Simulation summary

crystal  symmetry  case  theory  remark  result
fcc Rh(111) / Pd3Si-terminated Fe2P-type Pd2Si(0001) junction  -  lower crystal first, 16:3 ratio of surface cells, max. strain 2.1%, 21° between close-packed directions of adjacent crystals  r2SCAN + Landauer transport  this method missed its lab check on sharp joins of pure metals; an idealized interface; may not be converged; it has moments that may be an artifact; a lower structure may exist  resistance-area product 2.53 fΩ m²; mean probability of electron backscattering into the lower Rh for incidence from that side 87.9 %; mean interface reflection probability for electrons from the upper Pd2Si 45.1 %; Landauer G/A 0.2626 ×10¹⁵ S/m²
a-InGaZnO4 model prepared by cooling at 270 K/ps  -  hydroxyl's O at interstitial H (charge -1; with two electrons trapped on metals)  LAK ΔSCF on r2SCAN geometries  a learned potential made the glass; some sites may ionize in a larger cell; some sites aren't minima in HSE06; most sites include a lasting rearrangement of the glass; most sites are probably less stable than at charge +1  O 1s XPS BE shift variability between sites (1 SD, n = 32) 0.54 eV
Zr segregant at the Ti-terminated Cu(111)/TiN(111) coincidence interface  -  1 solute per 0.66 nm², 4:3 surface unit cell match, twist angle 30°, TiN strain -2.4% and -2.4%  r2SCAN  not checked against measurements; an idealized interface, with no sites tried inside the TiN; the conductor would break within itself first  ΔE_seg (free surface) for a solute moving from a bulk Cu substitutional site onto the TiN fracture surface, negative if bound 0.17 eV
PtHg  P4/mmm  r2SCAN structure  r2SCAN + Boltzmann transport with a constant relaxation time  this method missed its lab check on Hall coefficients for a constant mean free path; the mean Hall coefficient's sign depends on the scattering that is assumed  295 K ordinary Hall coeff. (low field, B along a, − for electrons, + for holes) -0.403 ×10⁻¹⁰ m³/C; ordinary Hall resistivity per unit field ρ_H/B at 295 K for weak B along c (negative for electron-like conduction) 1.18 ×10⁻¹⁰ m³/C; direction-averaged ordinary low-field Hall coefficient R_H at 295 K (negative for electrons) 0.126 ×10⁻¹⁰ m³/C
CaMgSi2O6 (amorphous)  -  reaction Si-O + H2O → Si-OH + H-O of one molecule with one Si-O bond, at one 1.61 Å bond picked for a low transition state, with the attacked Si bonded to 4 O, and the leaving O to 1 Si and 3 Ca at angles of 94°, 105° and 136° to the bond, with the molecule beside it, before it reacts  r2SCAN+rVV10  a learned potential made the glass; other bonds change too  net charge on the attacked Si by Bader partitioning 3.21 e; net Bader charge on the departing O -1.55 e; Bader effective charge of the O atom originating from the molecule -1.37 e; net atomic charge of the transferred H from Bader analysis 0.64 e
quartz (SiO2)  P3_221  complex of an As atom occupying a Si lattice site and a F atom occupying an O lattice site (AsSi–FO), charge +1, spin 1/2, about C1 symmetry, nucleus: O with 1 Si at 1.66 Å and 1 As at 1.72 Å, 1.72 Å from the atom with the most spin  r2SCAN on HSE06 geometries  this charge is never the stable one; in a test radical the isotropic part was over 25% off the all-electron value  ¹⁷O hyperfine coupling (A_xx + A_yy + A_zz)/3 -30.1 MHz; anisotropic ¹⁷O hyperfine coupling constant b (A∥ = a + 2b) -26.0 MHz
bare (001) face of GaAs with the β-type centered (4×4) reconstruction  -  reaction P2(g) → P2* (adsorption of a growth species), 1.28 nm² simulation cell  RPBE//r2SCAN+rVV10  not checked against measurements; a bond of the slab itself opens; includes a rearrangement of the surface  energy change on adsorption ΔE -0.02 eV
reaction CH* → C* + H* on Si-terminated IrSi(011) (axes b < a < c)  -  -  harmonic transition-state theory on r2SCAN+rVV10//rev-vdW-DF2  the same calculation in rev-vdW-DF2 missed its lab check on barriers; the surface itself rearranges  log10 of the forward rate constant in s⁻¹ at 200 °C -0.8; log10 of the forward rate constant in s⁻¹ at 300 °C 1.7; log10 of the forward rate constant in s⁻¹ at 400 °C 3.4; log10 of the reverse rate constant in s⁻¹ at 300 °C, per site at unit coverages 5.0